Simulation summary

MACE-MPA-0 (machine-learned potential) predicts that CaSiP2O8 [C2/m] has a modulus of rigidity (Hill average) of 64.96 GPa, a VRH-averaged elastic modulus E of 155.4 GPa, a Poisson's ratio from the Hill-averaged bulk and shear moduli of 0.196, an aggregate compressional wave velocity VP of 7.424 km/s, a shear sound speed (polycrystalline) of 4.565 km/s and a Debye temperature ΘD from the average sound velocity of 665.3 K.
MACE-MPA-0 (machine-learned potential) predicts that Ir2NiAgAl4 [Cmmm] has a modulus of rigidity (Hill average) of 53.09 GPa, a VRH-averaged elastic modulus E of 144.1 GPa, a Poisson's ratio from the Hill-averaged bulk and shear moduli of 0.357, an aggregate compressional wave velocity VP of 4.915 km/s, a shear sound speed (polycrystalline) of 2.319 km/s and a Debye temperature ΘD from the average sound velocity of 323.5 K.
DFT-PBEsol predicts that CdZn3O4 [R3m] has a modulus of rigidity (Hill average) of 30.23 GPa, a VRH-averaged elastic modulus E of 84.17 GPa, a stiffness matrix element C11 of 178.3 GPa, a stiffness matrix element C12 of 101.7 GPa, a stiffness matrix element C13 of 97.33 GPa and a stiffness matrix element C33 of 228.2 GPa.
DFT-PBEsol gives ordered InSb0.25P0.75 [P-43m] a modulus of rigidity (Hill average) of 26.96 GPa, a VRH-averaged elastic modulus E of 70.08 GPa, a max. Γ phonon freq. (computed cell) of 296.4 cm-1, a ΔH_mix relative to InP (F-43m) and InSb (F-43m) of 41.34 meV per atom, a Poisson's ratio from the Hill-averaged bulk and shear moduli of 0.299 and a hardness (Vickers, empirical estimate) of 4.071 GPa.
DFT-r2SCAN gives MgBe3O4 [Cm] a modulus of rigidity (Hill average) of 90.82 GPa, a VRH-averaged elastic modulus E of 234.2 GPa, a max. Γ phonon freq. (computed cell) of 879.8 cm-1, a ΔH_mix relative to BeO (P63mc) and MgO (P63mc) of 138.1 meV per atom, a Poisson's ratio from the Hill-averaged bulk and shear moduli of 0.289 and an aggregate compressional wave velocity VP of 10.17 km/s.
DFT-PBEsol gives ordered GaAs0.2Sb0.8 [Imm2] a modulus of rigidity (Hill average) of 32.55 GPa, a VRH-averaged elastic modulus E of 81.34 GPa, a Poisson's ratio from the Hill-averaged bulk and shear moduli of 0.249, a hardness (Vickers, empirical estimate) of 4.915 GPa, an aggregate compressional wave velocity VP of 4.195 km/s and a shear sound speed (polycrystalline) of 2.424 km/s.
MACE-MPA-0 (machine-learned potential) gives Ti6Al2O [P-3m1] (remark: doubtful: the cell is unstable against strain in DFT) a modulus of rigidity (Hill average) of 72.36 GPa, a VRH-averaged elastic modulus E of 187.9 GPa, a stiffness matrix element C11 of 239.6 GPa, a stiffness matrix element C12 of 123.9 GPa, a stiffness matrix element C13 of 95.99 GPa and a stiffness matrix element C33 of 286.7 GPa.
PET-OMAD-S (machine-learned potential) predicts that BaPd2Al3 [P6/mmm] has a modulus of rigidity (Hill average) of 41.01 GPa, a VRH-averaged elastic modulus E of 106.1 GPa, a stiffness matrix element C11 of 128.3 GPa, a stiffness matrix element C12 of 41.83 GPa, a stiffness matrix element C13 of 73.08 GPa and a stiffness matrix element C33 of 154.2 GPa.
PET-OMat-S (machine-learned potential) predicts that Ag5Co [P4/mmm] has a modulus of rigidity (Hill average) of 28.83 GPa, a VRH-averaged elastic modulus E of 78.63 GPa, a stiffness matrix element C11 of 150.5 GPa, a stiffness matrix element C12 of 57.24 GPa, a stiffness matrix element C13 of 83.90 GPa and a stiffness matrix element C33 of 114.1 GPa.
DFT-PBEsol gives K2AuBr2Cl2 [Cmmm] a modulus of rigidity (Hill average) of 7.05 GPa, a VRH-averaged elastic modulus E of 17.91 GPa, a max. Γ phonon freq. (computed cell) of 266.6 cm-1, a ΔH_mix relative to K2AuBr4 (P4/mmm) and K2AuCl4 (P4/mmm) of 0.805 meV per atom, a Poisson's ratio from the Hill-averaged bulk and shear moduli of 0.271 and an aggregate compressional wave velocity VP of 2.397 km/s.
PET-OMat-S (machine-learned potential) gives RuNiGaAl [Pmmm] a modulus of rigidity (Hill average) of 91.01 GPa, a VRH-averaged elastic modulus E of 233.3 GPa, a Poisson's ratio from the Hill-averaged bulk and shear moduli of 0.281, an aggregate compressional wave velocity VP of 6.036 km/s, a shear sound speed (polycrystalline) of 3.329 km/s and a Debye temperature ΘD from the average sound velocity of 470.1 K.
GFN1-xTB (tight binding) predicts that Ga5P2As2Sb [I-4m2] has a modulus of rigidity (Hill average) of 29.72 GPa, a VRH-averaged elastic modulus E of 76.78 GPa, a stiffness matrix element C11 of 107.9 GPa, a stiffness matrix element C12 of 29.71 GPa, a stiffness matrix element C13 of 46.84 GPa and a stiffness matrix element C33 of 90.23 GPa.
DFT-PBEsol gives ScCuHfS4 [Imma] a modulus of rigidity (Hill average) of 36.47 GPa, a VRH-averaged elastic modulus E of 96.47 GPa, a Poisson's ratio from the Hill-averaged bulk and shear moduli of 0.323, an aggregate compressional wave velocity VP of 5.234 km/s, a shear sound speed (polycrystalline) of 2.679 km/s and a Debye temperature ΘD from the average sound velocity of 332.6 K.
rVV10 predicts that Sn2PtS2Se4 [P3m1] has a modulus of rigidity (Hill average) of 20.43 GPa, a VRH-averaged elastic modulus E of 52.67 GPa, a stiffness matrix element C11 of 118.3 GPa, a stiffness matrix element C12 of 38.89 GPa, a stiffness matrix element C13 of 24.94 GPa and a stiffness matrix element C33 of 34.80 GPa.
MACE-MPA-0 (machine-learned potential) gives Ba2TeSe2S [P1] a modulus of rigidity (Hill average) of 8.29 GPa, a VRH-averaged elastic modulus E of 22.44 GPa, a max. Γ phonon freq. (computed cell) of 330.3 cm-1, a Poisson's ratio from the Hill-averaged bulk and shear moduli of 0.354, an aggregate compressional wave velocity VP of 2.822 km/s and a shear sound speed (polycrystalline) of 1.343 km/s.
PET-MAD-S 1.6 (machine-learned potential) gives CsAlSbH [R3m] a modulus of rigidity (Hill average) of 17.42 GPa, a VRH-averaged elastic modulus E of 42.92 GPa, a stiffness matrix element C11 of 56.49 GPa, a stiffness matrix element C12 of 21.49 GPa, a stiffness matrix element C13 of 11.12 GPa and a stiffness matrix element C33 of 44.00 GPa.
MACE-MPA-0 (machine-learned potential) predicts that Sr2AgMg [P4/mmm] has a modulus of rigidity (Hill average) of 13.87 GPa, a VRH-averaged elastic modulus E of 34.43 GPa, a stiffness matrix element C11 of 38.34 GPa, a stiffness matrix element C12 of 11.98 GPa, a stiffness matrix element C13 of 16.49 GPa and a stiffness matrix element C33 of 33.12 GPa.
PET-OMat-S (machine-learned potential) predicts that Mg4IrPtIn2 [P-6m2] has a modulus of rigidity (Hill average) of 28.08 GPa, a VRH-averaged elastic modulus E of 75.75 GPa, a stiffness matrix element C11 of 140.8 GPa, a stiffness matrix element C12 of 98.61 GPa, a stiffness matrix element C13 of 39.55 GPa and a stiffness matrix element C33 of 128.8 GPa.
MACE-MPA-0 (machine-learned potential) predicts that Pt3Sn2Pb [R32] has a modulus of rigidity (Hill average) of 33.92 GPa, a VRH-averaged elastic modulus E of 92.20 GPa, a max. Γ phonon freq. (computed cell) of 165.4 cm-1, a ΔH_mix relative to PtSn (P63/mmc) and PtPb (P63/mmc) of 0.919 meV per atom, a Poisson's ratio from the Hill-averaged bulk and shear moduli of 0.359 and an aggregate compressional wave velocity VP of 3.415 km/s.
SevenNet-0 (machine-learned potential) predicts that YScSn2 [Amm2] has a modulus of rigidity (Hill average) of 15.81 GPa, a VRH-averaged elastic modulus E of 43.84 GPa, a Poisson's ratio from the Hill-averaged bulk and shear moduli of 0.386, an aggregate compressional wave velocity VP of 3.798 km/s, a shear sound speed (polycrystalline) of 1.636 km/s and a Debye temperature ΘD from the average sound velocity of 185.5 K.
PET-OMAD-S (machine-learned potential) gives RuCuAl6 [Fm-3m] a modulus of rigidity (Hill average) of 42.55 GPa, a VRH-averaged elastic modulus E of 115.0 GPa, a stiffness matrix element C11 of 189.2 GPa, a stiffness matrix element C12 of 98.20 GPa, a stiffness matrix element C44 of 40.67 GPa and a Poisson's ratio from the Hill-averaged bulk and shear moduli of 0.351.
PET-OMAD-S (machine-learned potential) predicts that KSiH3 [P21/m] has a modulus of rigidity (Hill average) of 9.44 GPa, a VRH-averaged elastic modulus E of 22.68 GPa, a Poisson's ratio from the Hill-averaged bulk and shear moduli of 0.202, an aggregate compressional wave velocity VP of 4.036 km/s, a shear sound speed (polycrystalline) of 2.466 km/s and a Debye temperature ΘD from the average sound velocity of 328.5 K.
EAM (force field) predicts that MgZr4Ag [P4/mmm] has a modulus of rigidity (Hill average) of 30.31 GPa, a VRH-averaged elastic modulus E of 82.20 GPa, a stiffness matrix element C11 of 151.2 GPa, a stiffness matrix element C12 of 52.81 GPa, a stiffness matrix element C13 of 84.18 GPa and a stiffness matrix element C33 of 111.5 GPa.
PET-OMat-S (machine-learned potential) predicts that Hg2Mn3S2Te3 [R3m] (remark: not the ground state) has a modulus of rigidity (Hill average) of 11.31 GPa, a VRH-averaged elastic modulus E of 30.92 GPa, a stiffness matrix element C11 of 54.40 GPa, a stiffness matrix element C12 of 28.81 GPa, a stiffness matrix element C13 of 29.06 GPa and a stiffness matrix element C33 of 68.83 GPa.
PET-MAD-S 1.6+D3(BJ) (machine-learned potential) predicts that Li2LaBiSe2S2 [P2/m] has a modulus of rigidity (Hill average) of 24.60 GPa, a VRH-averaged elastic modulus E of 62.77 GPa, a max. Γ phonon freq. (computed cell) of 291.2 cm-1, a Poisson's ratio from the Hill-averaged bulk and shear moduli of 0.276, an aggregate compressional wave velocity VP of 3.889 km/s and a shear sound speed (polycrystalline) of 2.163 km/s.
PET-MAD-S 1.6 (machine-learned potential) predicts that ZnPbP2 [P-4m2] has a modulus of rigidity (Hill average) of 32.01 GPa, a VRH-averaged elastic modulus E of 82.36 GPa, a stiffness matrix element C11 of 115.2 GPa, a stiffness matrix element C12 of 29.48 GPa, a stiffness matrix element C13 of 49.92 GPa and a stiffness matrix element C33 of 89.65 GPa.
PET-OMAD-S+D3(BJ) (machine-learned potential) gives Al3NP2 [C222] a modulus of rigidity (Hill average) of 50.55 GPa, a VRH-averaged elastic modulus E of 132.1 GPa, a Poisson's ratio from the Hill-averaged bulk and shear moduli of 0.307, a hardness (Vickers, empirical estimate) of 7.634 GPa, an aggregate compressional wave velocity VP of 8.195 km/s and a shear sound speed (polycrystalline) of 4.326 km/s.
MACE-MPA-0 (machine-learned potential) predicts that TaSnSe2 [P-6m2] has a modulus of rigidity (Hill average) of 22.11 GPa, a VRH-averaged elastic modulus E of 59.01 GPa, a stiffness matrix element C11 of 116.3 GPa, a stiffness matrix element C12 of 39.56 GPa, a stiffness matrix element C13 of 25.39 GPa and a stiffness matrix element C33 of 122.2 GPa.
DFT-PBEsol predicts that KLi2P [R3m] has a modulus of rigidity (Hill average) of 12.74 GPa, a VRH-averaged elastic modulus E of 32.44 GPa, a stiffness matrix element C11 of 74.54 GPa, a stiffness matrix element C12 of 11.72 GPa and a stiffness matrix element C13 of 0.58 GPa.
DFT-PBEsol gives LaGe2TaO8 [I-4m2] a modulus of rigidity (Hill average) of 65.47 GPa, a VRH-averaged elastic modulus E of 175.2 GPa, a stiffness matrix element C11 of 319.2 GPa, a stiffness matrix element C12 of 58.99 GPa and a stiffness matrix element C13 of 123.0 GPa.
MACE-MPA-0 (machine-learned potential) gives ScSnIO6 [P312] a modulus of rigidity (Hill average) of 29.60 GPa, a VRH-averaged elastic modulus E of 78.72 GPa, a stiffness matrix element C11 of 162.7 GPa, a stiffness matrix element C12 of 97.78 GPa, a stiffness matrix element C13 of 44.74 GPa and a stiffness matrix element C33 of 76.28 GPa.
PET-OMat-S (machine-learned potential) gives Re3Ga [Fm-3m] a modulus of rigidity (Hill average) of 47.36 GPa, a VRH-averaged elastic modulus E of 134.6 GPa, a stiffness matrix element C11 of 309.3 GPa, a stiffness matrix element C12 of 274.8 GPa, a stiffness matrix element C44 of 90.42 GPa and a Poisson's ratio from the Hill-averaged bulk and shear moduli of 0.422.